| Formula | Case | Theory | Remark | Mean ICOHP per F–Pd bond, added F with 2 Pd neighbours [eV] | Mean ICOBI per F–Pd bond, added F with 2 Pd neighbours |
|---|---|---|---|---|---|
| clean Pd(111) surface after uptake of 30.5 F atoms/nm² | 0.79 nm² cell | r²SCAN+rVV10 | a rebuilt layer, which a real surface needn't reach; from a provisional projection; its electronic state is in doubt; r2SCAN+rVV10's magnetism here may be an artefact | -2.38 | 0.32 |